First-principles data

crystal & space group & case & functional & remark & formation enthalpy [eV] \\
\hline
MnB$_2$GeO$_6$ & No. 148 & neutral vacant oxygen site ($\mathrm{Va_{O}}$), supercell size: 40 atoms, reference: pure elements & HSE06 & doubtful: it includes the strain energy of another functional's geometry & 5.73 \\
Ca$_4$MgSe$_5$ & No. 166 & neutral selenium interstitial ($\mathrm{Se_{i}}$), supercell size: 40 atoms, reference: pure elements & PET-OMAD-S (machine-learned potential) & - & 1.85 \\
Cs2IrF6 & Fm-3m & neutral Cs vacancy, 36-atom cell, from the pure elements & PBEsol & - & 4.28 \\
Ta$_2$BP & No. 194 & neutral phosphorus interstitial ($\mathrm{P_{i}}$), supercell size: 32 atoms, reference: pure elements & SCAN & doubtful: it includes the strain energy of another functional's geometry & 3.44 \\
Rb$_6$AlSb$_3$ & No. 11 & neutral vacant antimony site ($\mathrm{Va_{Sb}}$) (8-fold site), supercell size: 40 atoms, reference: pure elements & SevenNet-l3i5 (machine-learned potential) & - & 1.48 \\
ZrCuGaGe & No. 129 & neutral hydrogen in an interstitial position ($\mathrm{H_{i}}$), supercell size: 32 atoms, reference: pure elements & MACE-MPA-0 (machine-learned potential) & - & 0.28 \\
AgCuF$_6$ & No. 149 & neutral silver interstitial ($\mathrm{Ag_{i}}$), supercell size: 24 atoms, reference: pure elements & r²SCAN & - & -0.58 \\
ScCo$_4$Al$_8$ & No. 139 & neutral scandium-on-cobalt antisite defect ($\mathrm{Sc_{Co}}$), supercell size: 26 atoms, reference: pure elements & SevenNet-l3i5 (machine-learned potential) & - & 2.35 \\
Pd$_5$SnSe & No. 123 & neutral vacant palladium site ($\mathrm{Va_{Pd}}$) (12-fold site), supercell size: 28 atoms, reference: pure elements & mBEEF & doubtful: it includes the strain energy of another functional's geometry & 0.99 \\
NaLuPd$_6$O$_8$ & No. 200 & neutral vacant oxygen site ($\mathrm{Va_{O}}$), supercell size: 32 atoms, reference: pure elements & BEEF-vdW & - & 2.68 \\
Hg2Zn2S3Se & Pm & neutral Hg-on-Zn antisite (next to 2 S and 2 Se), 32-atom cell, from the pure elements & r2SCAN+D3(BJ)-ATM & doubtful: it includes the strain energy of another functional's geometry & 1.34 \\
NaAg3S2 & Fd-3m & neutral Ag vacancy, 24-atom cell, from the pure elements & PET-MAD-S 1.6+D3(BJ) (machine-learned potential) & - & 0.63 \\
ordered W$_{0.5}$Mo$_{1.5}$N & No. 115 & neutral molybdenum-on-tungsten antisite defect ($\mathrm{Mo_{W}}$), supercell size: 24 atoms, reference: pure elements & r2SCAN+SOC & doubtful: it includes the strain energy of another functional's geometry & -0.44 \\
Mg$_5$Rh$_6$Bi & No. 12 & neutral vacant magnesium site ($\mathrm{Va_{Mg}}$) (site 1 of 3), supercell size: 36 atoms, reference: pure elements & r2SCAN+D3(BJ) & - & 3.39 \\
In$_4$Ga$_2$PAs$_5$ & No. 6 & neutral indium-on-gallium antisite defect ($\mathrm{In_{Ga}}$) (site 1 of 2), supercell size: 24 atoms, reference: pure elements & r2SCAN+D3(BJ) & - & 0.15 \\
Y$_6$Zn$_5$Al & No. 65 & neutral vacant zinc site ($\mathrm{Va_{Zn}}$) (site 3 of 3), supercell size: 36 atoms, reference: pure elements & BEEF-vdW & doubtful: it includes the strain energy of another functional's geometry & 1.42 \\
SnSb$_3$ & No. 25 & neutral vacant antimony site ($\mathrm{Va_{Sb}}$) (next to 6 Sb), 32-atom supercell, Sn-rich conditions & LDA & doubtful: it includes the strain energy of another functional's geometry & 1.50 \\
AuCu$_5$ & No. 189 & neutral vacant copper site ($\mathrm{Va_{Cu}}$) (next to 3 Au and 9 Cu), 36-atom supercell, Cu-rich conditions & MACE-MPA-0 (machine-learned potential) & - & 0.81 \\
ordered ScSe$_{0.8}$S$_{0.2}$ & No. 87 & neutral sulfur-on-selenium antisite defect ($\mathrm{S_{Se}}$), supercell size: 30 atoms, reference: pure elements & r2SCAN+rVV10 & - & -0.64 \\
In$_5$GaP$_6$ & No. 8 & neutral vacant indium site ($\mathrm{Va_{In}}$) (site 3 of 5), supercell size: 36 atoms, reference: pure elements & MACE-MPA-0 (machine-learned potential) & - & 2.57 \\
Sr$_3$BiS$_4$ & No. 139 & neutral hydrogen in an interstitial position ($\mathrm{H_{i}}$), supercell size: 32 atoms, reference: pure elements & MACE-MPA-0 (machine-learned potential) & - & 0.10 \\
CaScSb & No. 139 & neutral antimony-on-calcium antisite defect ($\mathrm{Sb_{Ca}}$), supercell size: 30 atoms, reference: pure elements & vdW-DF3-opt2 & doubtful: it includes the strain energy of another functional's geometry & 1.20 \\
AgS$_2$ & No. 13 & neutral lithium in an interstitial position ($\mathrm{Li_{i}}$), 24-atom supercell, S-rich conditions & MACE-MPA-0+D3(BJ) (machine-learned potential) & - & -1.92 \\
V$_3$Ir & No. 225 & neutral vacant iridium site ($\mathrm{Va_{Ir}}$), 32-atom supercell, V-rich conditions & HSE06 & doubtful: it includes the strain energy of another functional's geometry & 3.26 \\
IrCoNi$_2$Al$_4$ & No. 166 & neutral cobalt-on-nickel antisite defect ($\mathrm{Co_{Ni}}$), supercell size: 32 atoms, reference: pure elements & MACE-MPA-0 (machine-learned potential) & - & 0.01 \\
CsPdO$_6$I & No. 149 & neutral krypton in an interstitial position ($\mathrm{Kr_{i}}$), supercell size: 27 atoms, reference: pure elements & r²SCAN & - & 1.01 \\
VPO5 & - & neutral V-on-P antisite in a sheet, 28-atom cell, from the pure elements & r²SCAN & - & -0.04 \\
Sc$_2$Rh$_3$Ga & No. 164 & neutral vacant scandium site ($\mathrm{Va_{Sc}}$) (site 1 of 3), supercell size: 36 atoms, reference: pure elements & r²SCAN & - & 3.73 \\
TiFeCuAl & No. 216 & neutral copper-on-titanium antisite defect ($\mathrm{Cu_{Ti}}$), supercell size: 32 atoms, reference: pure elements & PBEsol & - & 1.16 \\
La$_2$Pt$_2$Au & No. 127 & neutral vacant lanthanum site ($\mathrm{Va_{La}}$), supercell size: 30 atoms, reference: pure elements & HSE06 & doubtful: it includes the strain energy of another functional's geometry & 3.89 \\
ZrSnPtS$_6$ & No. 8 & neutral vacant zirconium site ($\mathrm{Va_{Zr}}$), supercell size: 36 atoms, reference: pure elements & r2SCAN+rVV10 & doubtful & 8.28 \\
In$_4$Al$_3$P$_4$As$_3$ & No. 1 & neutral vacant arsenic site ($\mathrm{Va_{As}}$) (next to 3 Al and 1 In), supercell size: 28 atoms, reference: pure elements & vdW-DF2 & - & 3.12 \\